Simulation summary

compound; symmetry; system; theory; remark; result
Mg5Pd6Sn(001) surface; P2/m; d_slab = 13.2 Å; HSE03; -; density of states within about 0.2 eV of the Fermi energy 0.334 states/eV per atom
Sc3GaAl2P6; C222; -; PBEsol; -; formation energy per atom -0.69 eV atom⁻¹
ZrSn4S6Se4; P3m1; phosphorus dopant on a sulfur site (site 4 of 6), site fraction 1/18; rVV10; doubtful: the cell isn't fully relaxed; "total spin moment m_s of the cell 1 Bohr magnetons; max. atomic spin moment m_s 0.325 Bohr magnetons"
Nb2TiGe2; P4/mbm; -; SevenNet-0 (machine-learned potential); -; "C44 42.17 GPa; highest Γ-point phonon frequency of the simulation cell 255.7 1/cm; ν_VRH 0.382; speed of sound (longitudinal, polycrystalline) 5.351 km s⁻¹; transverse wave speed c_T in a polycrystalline solid 2.342 km s⁻¹; Debye temperature from elastic constants 305.8 K"
TlMnAsI6; P312; (11-20) surface, 14.6 Å film; PBEsol; -; surface energy per unit area 0.13 J/m^2
LaSc3Al8; Cm; Ti substituting for Sc (next to 12 Al, 3 La and 1 Sc), 1 in 9; r2SCAN; -; density of states within about 0.4 eV of the Fermi energy 0.539 states/eV per atom
Mg2Ag3In(010) surface; Cmmm; d_slab = 13.9 Å; PET-OMat-S (machine-learned potential); -; surface energy per unit area 0.56 J/m^2
InSnSb(11-20) surface; P3m1; d_slab = 10.7 Å; r2SCAN; -; surface energy per unit area 0.41 J/m^2
CsHgTlCl6; P312; -; PBEsol; -; formation energy per atom -1.04 eV atom⁻¹
TiMn2S6; P-3m1; neutral vacant sulfur site (site 2 of 3), 36-atom cell, μ_i = μ_i(pure element); N12; doubtful: it includes the strain energy of another functional's geometry; formation energy E_f 1.37 eV
Ag3AsS4; Pmn21; -; HSE06; -; computed electronic gap between occupied and empty levels 1.602 eV
TiNb3CN3(11-20) surface; R3m; d_slab = 7.7 Å; PBEsol; -; "mean nearest-neighbour (NN) spacing 2.050 angstrom; film thickness t from the outermost nuclear positions 6.491 angstrom; shortest interatomic contact 1.937 angstrom"